Within r2SCAN meta-GGA, hexagonal Sc2CBi (P6_3/mmc, hexagonal) is found to have an optical reflectivity R at 450 nm of 48 %, an optical reflectivity R at 550 nm of 50 %, an optical reflectivity R at 633 nm of 49 % and an optical reflectivity R at 650 nm of 49 %.